Crystal  System  Method  Remark  Length of the W–H bond [Å]  Shortest W–W bond length [Å]  d_max(W–W) [Å]  W–Si(ads) bond length [Å]
clean (110) surface of tungsten  surface W atom (bonded to H and 10 W, and to Si of the adsorbate; 0.1 Å above the adsorbate-free surface's top heavy atom; one of 6 alike) beside intact adsorbed trisilylamine, adsorbed at an areal density of 0.88/nm²  r2SCAN+rVV10  partly dissociated, with a bond stretched by over 18%; at best metastable, as a reacted form is lower  1.82  2.70  3.19  2.57